Formula & Method & Lowest optical phonon frequency at Γ (imaginary shown as negative) [cm-1] & Orientationally averaged electronic relative permittivity εr,∞ & observed \\
\hline
rutile HfO2 & PBE & 94.09 & 4.644 & HfO2 (phase not stated): electronic permittivity = 4 (refractive index squared) \\